First-principles data

formula; symmetry; functional; result
Y6In5Al; Cmmm; DFT (r2SCAN); principal EFG component Vzz at the Al site -0.03 ×10²¹ V/m²
PuBrCl2; Cc; r2SCAN+U; "principal EFG component Vzz at the Br site -10.5 ×10²¹ V/m²; (Vxx − Vyy)/Vzz at the Br site 0.24; magnitude of the Br quadrupole coupling constant 78.4 MHz; highest pure quadrupole resonance frequency of bromine 39.6 MHz"
TlVCl6; R-3; r2SCAN+rVV10; "principal EFG component Vzz at the Tl site -5.21 ×10²¹ V/m²; (Vxx − Vyy)/Vzz at the Tl site 0.00; principal EFG component Vzz at the V site -0.29 ×10²¹ V/m²; (Vxx − Vyy)/Vzz at the V site 0.00; magnitude of the V quadrupole coupling constant 0.366 MHz; highest pure quadrupole resonance frequency of vanadium 0.078 MHz"
MnGa4O8; C2/m; r2SCAN+U; "principal EFG component Vzz at the Mn site -7.02 ×10²¹ V/m²; (Vxx − Vyy)/Vzz at the Mn site 0.26; magnitude of the Mn quadrupole coupling constant 56.0 MHz; highest pure quadrupole resonance frequency of manganese 16.6 MHz"